At the r²SCAN level, a Zn atom (bonded to 4 O; 2.60 Å from the defect) at interstitial H (charge -1; as a hydroxyl; nearest metals Zn at 2.3 Å, Ga at 2.4 Å, Zn at 2.6 Å, Ga at 2.7 Å and Zn at 2.7 Å) in InGaZnO$_4$ with an amorphous structure (remark: not checked against measurements; a learned potential made the glass; the structure isn't a minimum in HSE06; it may ionize in a larger cell; metals trap two of the electrons, and in HSE06 such forms are almost never as stable as charge +1; includes a lasting rearrangement of the glass; without the cell's charged background, about 0.2 eV higher per unit of positive charge; with the core hole its sign may differ) shows a Zn 1s binding energy shift in the initial-state approximation, relative to the Zn mean in the pristine film of -0.01 eV and an initial-state Zn 1s core-level binding energy shift relative to the same atom in the defect-free structure of -0.03 eV.
According to r²SCAN, a Zn atom (bonded to 4 O; 3.38 Å from the defect) at an O vacancy (charge +2; the missing O was bonded to 2 In and 2 Zn; nearest metals Zn at 1.8 Å, Zn at 2.4 Å, In at 2.6 Å, Zn at 2.6 Å and In at 2.7 Å) in indium zinc oxide (amorphous, 1 In per 3 Zn) (remark: not checked against measurements; a learned potential made the glass; without the cell's charged background, about 0.2 eV higher per unit of positive charge; with the core hole its sign may differ) has a Zn 1s binding energy shift in the initial-state approximation, relative to the Zn mean in the pristine film of -0.25 eV and an initial-state Zn 1s core-level binding energy shift relative to the same atom in the defect-free structure of -0.05 eV.